Simulation summary

[LAK] GeZr3O8 (P-4m2) (remark: doubtful: it includes the strain energy of another functional's geometry): formation enthalpy = -3.14 eV/atom
[GGA-PBEsol] trigonal GaHf₂Ni₄Zn (P-3m1), -1.6% [1-100] uniaxial strain: D(E) averaged from about 0.2 eV below to about 0.2 eV above E_F = 0.627 states/eV per atom, elastic strain energy = 1.949 meV/atom, uniaxial tensile stress (negative in compression) = -2.758 GPa
[r²SCAN] oP10-B₄Fe, +3% biaxial strain in (001), no Poisson relaxation: D(E) averaged from about 0.2 eV below to about 0.2 eV above E_F = 0.383 states/eV per atom, elastic strain energy = 29.11 meV/atom, average of the two in-plane principal stresses (tension taken as positive) = 20.67 GPa
[r2SCAN+rVV10] rhombohedral Co₃Ge₃NiSi (R3), -2.4% (10-10) biaxial strain: volume = 11.3 A^3/atom
[SevenNet-0 (machine-learned potential)] MgTiN2 (R-3m): volume = 10.0 A^3/atom
[PET-MAD-S 1.6 (machine-learned potential)] trigonal AlBGa₂P₃Sb (P3m1), +0.75% (0001) biaxial strain: elastic strain energy = 1.100 meV/atom, average of the two in-plane principal stresses (tension taken as positive) = 1.162 GPa
[mBEEF] tetragonal S₄SnTi (P-4m2): direction-averaged hole mass m_h (harmonic mean) = 0.685 m₀
[r²SCAN] rhombohedral MoN₅Zr₄ (R-3m): formation enthalpy = -1.63 eV/atom
[PET-OMat-S (machine-learned potential)] orthorhombic Fe₄Ni₅Pt (Amm2): formation enthalpy = -0.09 eV/atom
[GGA-PBEsol] orthorhombic In₃Nb₅ (Cmmm), constrained to the Hf₅In₃ lattice: D(E) averaged from about 0.2 eV below to about 0.2 eV above E_F = 0.900 states/eV per atom
[r²SCAN] monoclinic NiTeTl (C2/m): volume = 25.0 A^3/atom
[HISS] tetragonal As₅Cu₄Y₂ (I4/mmm), +0.8% [110] uniaxial strain: D(E) averaged from about 0.4 eV below to about 0.4 eV above E_F = 0.233 states/eV per atom
[LDA] CsRbLa2O4 (P-6m2), -1% uniaxial strain along [1-100]: volume = 19.2 A^3/atom
[BLYP] tetragonal AgCdY₂ (P4/mmm), +2.4% (001) biaxial strain (remark: doubtful): elastic strain energy = 6.701 meV/atom
[LDA] trigonal CrSe₂Te₄W₂ (P3m1), ferromagnetic: net magnetic moment μ = 0.22 μ_B/atom
[PET-OMat-S (machine-learned potential)] hexagonal ordered Hg₀.₅Zn₀.₅S (P6₃mc), constrained to the HgZnSe₂ lattice: C44 = 18.91 GPa, ν (Hill average) = 0.203, aggregate compressional wave velocity V_P = 3.221 km s⁻¹, transverse elastic wave velocity in the polycrystal = 1.966 km s⁻¹, Debye temperature derived from elastic moduli = 215.2 K